Calculated properties

We ran rev-vdW-DF2 on the SnSSe-on-SnS2 bilayer with the SnSSe layer ordered S-Sn-Se upward, in the intermediate stacking midway between AbC AcB and AbC BaC (stacking order: bottom → top, anions: uppercase, in-plane lattices: strained to match) (remark: not checked against measurements; sensitive to the choice of valence shells) and found that its total energy relative to the AbC AcB stacking is 18.40 meV per unit cell and its d_int (distance between the layers' facing atomic planes) is 3.052 angstrom.
We ran detailed balance with unit sticking on rev-vdW-DF2 on SiBr2I2* on tetragonal MoSi2(110) (Mo/Si termination) (remark: this method missed its lab check on binding energies) and found that its log10(k_des/s⁻¹) at 200 °C is -13.6, its log10(k_des/s⁻¹) at 300 °C is -8.3 and its log10(k_des/s⁻¹) at 400 °C is -4.5.
When vacancy-mediated migration of bismuth in copper dialuminide (CuAl2) (I4/mcm) (occupying the Al lattice site, associated with a missing Al atom) is calculated with PBEsol on r2SCAN geometries (remark: not checked against measurements; an upper bound; activation energies built on it missed their lab check), the activation energy for migration in the [001] direction is 1.12 eV, the upper bound on the migration barrier within the (110) plane is 1.12 eV, the E_m (3D), upper bound is 1.35 eV and the E_saddle,max (solute hops) − E_min (solute–vacancy pair) is 0.91 eV.
When heavily lead-doped ZnO (P63mc, 6.25% of the zinc replaced, 2.6×10²¹ dopant atoms/cm³) (periodic neutral impurities, r2SCAN lattice of the undoped host, spin-orbit coupling neglected) is calculated with r2SCAN meta-GGA (remark: not checked against measurements), the calculated mean energy of the in-gap dopant band (VBM = 0) is 0.52 eV, the calculated lowest energy of the dopant-induced band in the gap, referenced to the top of the valence band is 0.00 eV, the calculated in-gap impurity band top (VBM = 0) is 0.71 eV, the fractional occupation of the impurity band in the band gap is 100 %, the weight of the in-gap impurity states on the Pb site is 21 % and the contribution of the atoms neighboring Pb to the in-gap impurity band is 54 %.